Calculated properties

When the band of the skeletal bend at C bonded to Mo and O (mixed with the skeletal bend at Mo bonded to five C and O; the highest in wavenumber of 4 such; 2 modes per cell) at the reacting site after the step Mo(CO)6 → Mo(CO)5* + CO on OH-terminated α-cristobalite SiO2(101) with 4.9 single Si-OH groups per nm² (cell area 1.6 nm²) is calculated with r²SCAN+rVV10 (remark: the product may have lower forms), the fraction of the band's vibrational character from the assigned motion is 47 %.